First-principles data

[HISS] interstitial Hf near the interface of monoclinic HfO2(001) on amorphous SiO2, 1.1 Å into the amorphous SiO2 from interface 2, bonded to 5 O at charge +4, bonded to 6 O at charge -2 (remark: one site in one model; a metastable level in HSE06; includes a wider rearrangement of the stack; the defect moves or rebonds away from this site; not converged with the cell's size; the same calculation in HSE06 missed its lab check): defect level (+4/+3) measured from the valence band edge of monoclinic HfO2 = 4.48 eV